| crystal | symmetry | theory | result |
|---|---|---|---|
| monoclinic Ba2Ag2Sn | C2/c | r2SCAN | ω_p 0.90 eV; √⟨v_F²⟩ 3.21 ×10⁵ m/s; ρ_0 × λ 219 ×10⁻¹⁶ Ω m²; ω_p,min 0.68 eV; largest principal plasma frequency 1.17 eV; figure of merit ρλ along the optimal transport axis 144 ×10⁻¹⁶ Ω m² |
| CsBePaS4 | P21/m | HSE06 | calculated E_g 2.03 eV |